Calculations on the Mo-Ir-Co-Ni compound MoIrCo3Ni3 (P-4m2) with LDA yield a density of states within about 0.2 eV of the Fermi level of 1.368 states/eV per atom, a spin polarisation near the Fermi level of -13.29 % and a largest spin moment on one atom of 0.611 μB.
Calculations on HfNi3Si4 (hafnium nickel silicide) (Pm) with PBEsol yield a density of states within about 0.2 eV of the Fermi level of 0.392 states/eV per atom.
With SG4, we obtain for LaPdSi2 (Cmcm) (+2.25% biaxial strain in the (001) plane) a density of states within about 0.2 eV of the Fermi level of 0.445 states/eV per atom.
With r2SCAN+SOC, we obtain for the Cu-Ga compound Cu8Ga (I4/mmm) a density of states within about 0.2 eV of the Fermi level of 0.310 states/eV per atom.
Calculations on the Pd-Ni-Sn compound PdNiSn4 (P4/mmm) (+1.5% axial strain in the [001] direction) with PBEsol yield a density of states within about 0.2 eV of the Fermi level of 0.410 states/eV per atom, an energy relative to the unstrained cell of 1.332 meV/atom and a uniaxial stress, positive in tension of 1.483 GPa.
With r²SCAN, we obtain for the Ti-Au-In compound Ti3AuIn2 (P4/mmm) ((001) biaxial strain, ε∥ = +3%, ε⊥ = 0) a density of states within about 0.2 eV of the Fermi level of 0.900 states/eV per atom, an energy relative to the unstrained cell of 23.91 meV/atom and a mean in-plane stress, positive in tension of 6.891 GPa.
Calculations on Fe2AsI (R3m) (at 3 GPa) with rev-vdW-DF2 yield a density of states within about 0.2 eV of the Fermi level of 0.910 states/eV per atom, a mean Fermi velocity of 1.630 10⁵ m/s, a spin polarisation near the Fermi level of 47.71 % and a largest spin moment on one atom of 1.956 μB.
With LDA, we obtain for the Nb-Al-Co compound NbAlCo (P63/mmc) a density of states within about 0.2 eV of the Fermi level of 0.503 states/eV per atom.
Calculations on the Pd-In compound Pd3In4 (R-3m) with SCAN yield a density of states within about 0.2 eV of the Fermi level of 0.404 states/eV per atom.
Calculations on the La-Au-Al compound La2Au6Al (P-3m1) with vdW-DF3-opt2 (remark: doubtful) yield a density of states within about 0.2 eV of the Fermi level of 0.414 states/eV per atom.
Calculations on Ca2RuPtO6 (C2/m) with r2SCAN+rVV10 yield a density of states within about 0.2 eV of the Fermi level of 0.117 states/eV per atom, a spin polarisation near the Fermi level of -99.47 % and a largest spin moment on one atom of 1.523 μB.
With TM, we obtain for the Y-Al compound YAl (Cmcm) a density of states within about 0.2 eV of the Fermi level of 1.138 states/eV per atom and a mean Fermi velocity of 2.737 10⁵ m/s.
With PBEsol, we obtain for Nb3TaVN5 (niobium tantalum vanadium nitride) (Cm) (biaxial ε∥ = -1%, (001) plane) (remark: doubtful: the average over energy may be far from the value at the Fermi level itself, and can even change the other way) a density of states within about 0.2 eV of the Fermi level of 0.145 states/eV per atom.
With r²SCAN, we obtain for P4Te3 (R-3m) a density of states within about 0.2 eV of the Fermi level of 0.143 states/eV per atom, a shear modulus (Hill average) of 17.18 GPa, a Young's modulus (Hill average) of 42.72 GPa, an elastic constant C11 of 107.8 GPa, an elastic constant C12 of 43.21 GPa and an elastic constant C13 of 26.05 GPa.
Calculations on MnHg3Se4 (manganese mercury selenide) (P-43m) (biaxial ε∥ = -0.5%, (111) plane) with r2SCAN+rVV10 yield a density of states within about 0.2 eV of the Fermi level of 0.033 states/eV per atom, a spin polarisation near the Fermi level of 86.04 %, a largest spin moment on one atom of 4.355 μB, an energy relative to the unstrained cell of 0.346 meV/atom and a mean in-plane stress, positive in tension of -0.384 GPa.
With r²SCAN, we obtain for the Fe-Ni compound FeNi (R-3m) a density of states within about 0.2 eV of the Fermi level of 0.929 states/eV per atom, a mean Fermi velocity of 3.588 10⁵ m/s, a spin polarisation near the Fermi level of -71.05 % and a largest spin moment on one atom of 2.840 μB. In the lab, Fe0.5Ni0.5 (alloy, Fm-3m) shows an ordered moment of 2.6 μB (for Fe, neutron diffraction and magnetometry).